{"formula": "In₂Pt₈CeLa", "sg": "P4̄m2", "xc": "BEEF-vdW", "remark": "doubtful: it includes the strain energy of another functional's geometry", "ΔE_mix vs. F4̄3m CePt₄In and F4̄3m LaPt₄In [meV atom⁻¹]": 2.042}